Simulation summary

- Sn4Sc3Si in P-6: OFR2 (remark: doubtful: it includes the strain energy of another functional's geometry) energy of mixing from Sc3Si5 and Sc3Sn5 in the P-62m structure 21.67 meV/atom